Calculated properties

Compound & Case & Method & Remark & Apparent activation energy relative to the gas-phase reactant [eV] \\
\hline
loss of one H atom from adsorbed BH$_3$ to the Mo(321) surface, leaving BH$_2$* and H*, at a bromine precoverage of 7.2 atoms per nm² & cell cross-section 1.11 nm^2 & RPBE//rev-vdW-DF2 & any barrier to entering the layer is left out & -1.62 \\
H$_2$* → 2 H* on O-precovered Rh(211) (7.5 O/nm²) & cell cross-section 1.07 nm^2 & optB88-vdW//rev-vdW-DF2 & the same calculation in rev-vdW-DF2 missed its lab check on clean surfaces' barriers; any barrier to entering the layer is left out & -0.18 \\
reaction NH$_3$* → NH$_2$* + H* on Ru(10$\bar{1}$5) precovered with 1.2 DMPD per nm² & 1.69 nm² cell, dmpd: 2,4-dimethylpentadienyl & RPBE//rev-vdW-DF2 & any barrier to entering the layer is left out & 0.40 \\
BH$_2$F* → BH$_2$* + F* on Ir(100) & - & RPBE//rev-vdW-DF2 & the path may rise further; only an estimate, as no saddle converged; a reactant or product has no intact minimum; further bonds break past the saddle & 0.11 \\